First-principles data

- orthorhombic MnFe7Co3Al in Pmm2: DFT (r2SCAN) calculated energy band gap 0.0 eV